DFT results

compound & space group & method & result \\
\hline
Pt₄LaB & P6/mmm & r²SCAN & ε2^inter(0.5 eV) 69; ε2^inter(0.75 eV) 39; ε2^inter(1 eV) 32; ε2^inter(1.25 eV) 35; ε2^inter(1.5 eV) 27; ε2^inter(2 eV) 23 \\
Sr3Mg2Zn7 & R-3m & r²SCAN & absorption cross section per particle volume (C_abs/V) for a small sphere immersed in water, 400 to 700 nm 25 μm²/μm³; absorption cross section per particle volume (C_abs/V) for a small sphere immersed in water, 700 to 1350 nm 2.9 μm²/μm³ \\